Simulation summary

SevenNet-l3i5 (machine-learned potential) gives Hf2Zr3Ti3N8 [P2/m] an average volume per atom of 11.2 Å^3/atom. PET-OMAD-S (machine-learned potential) gives ordered AuGa0.5Al1.5 [Pmmm, No. 47] (at 3 GPa) an average volume per atom of 18.1 Å^3/atom. PET-OMat-S+D3(BJ) (machine-learned potential) predicts that Ti2CO2 [I-4m2, No. 119] (-2.4% biaxial strain in the (110) plane) has an average volume per atom of 11.7 Å^3/atom. PBE+D3(BJ) gives NbWS2Se2 [P3m1, No. 156] (+0.8% biaxial strain in the (0001) plane) an average volume per atom of 19.5 Å^3/atom.